PBE gives the (11-20) surface of Ga2PSb (space group R-3m) (3.7 Å film) a D(E) averaged from about 0.2 eV below to about 0.2 eV above EF of 0.446 states/eV per atom.
PBEsol predicts that the (111) surface of antifluorite Li₂S (9.9 Å film) has an electron affinity (EA) of 1.08 eV.
r2SCAN gives a neutral N self-interstitial in InGa₃N₄ (space group P6₃mc) (48-atom cell, from the pure elements) an E_form of 3.73 eV.
PBE gives the (010) surface of HfZrN₂ (space group C2/m) (6.5 Å film) an average nearest-neighbour interatomic distance of 2.155 Å, a z_max − z_min of the slab's atomic positions of 4.672 Å and a separation of the closest pair of atoms of 2.114 Å.
PBEsol+D3(BJ) predicts that the (100) surface of RbAuS (space group Cmcm) (6.6 Å film) has a calculated minimum direct energy gap of 2.082 eV.
PET-OMat-S (machine-learned potential) gives the (112̄0) surface of hexagonal CdS (12.6 Å film) a specific surface energy of 0.31 J/m².
PBE gives the (101) surface of La₂Cu₂In (space group P4/mbm) (3.5 Å film) an average nearest-neighbour interatomic distance of 2.750 Å, a z_max − z_min of the slab's atomic positions of 2.687 Å and a separation of the closest pair of atoms of 2.550 Å.
SevenNet-0 (machine-learned potential) gives In₂GaAlO₆ (space group R3) an elastic Debye temperature θD of 488.9 K.
LDA predicts that a (111) slab of Co (about 8 Å thick, with Ru for the outermost Co) has a D(E) averaged from about 0.2 eV below to about 0.2 eV above EF of 1.689 states/eV per atom, a spin polarization P close to the Fermi level of -9.49 % and a maximum local spin moment of 1.134 Bohr magnetons.
PBEsol predicts that Si₂CGe (space group Pmn2₁) has a D(E) averaged from about 0.4 eV below to about 0.4 eV above EF of 0.176 states/eV per atom.
r2SCAN+D3(BJ) gives a neutral Ta vacancy (next to 9 Ge and 1 Si) in Ta3Ge5Si (space group C2) (27-atom cell, from the pure elements) (remark: doubtful: it includes the strain energy of another functional's geometry) an E_form of 2.82 eV.
revPBE predicts that a sheet of Hf3ZrS8 (space group P-3m1) (1 layer) (remark: doubtful: it includes the strain energy of another functional's geometry) has a formation energy per atom of -1.54 eV atom⁻¹.
PET-OMat-S (machine-learned potential) predicts that the (010) surface of In₃GaTe₄ (space group P1̄) (7.0 Å film) has a specific surface energy of 0.31 J/m².
LAK gives MgSnN₂ (space group P3m1) (remark: doubtful) a harmonic average of the effective mass of holes over crystal directions of 0.426 mₑ.
LDA predicts that D022 TiAl₃ has a D(E) averaged from about 0.2 eV below to about 0.2 eV above EF of 0.444 states/eV per atom and an average Fermi velocity of 4.571 10⁵ m/s.
rev-vdW-DF2 gives a free-standing 2D crystal of WMoSe₄ (space group Pmmn) (2 layers) an ionization potential of 5.32 eV.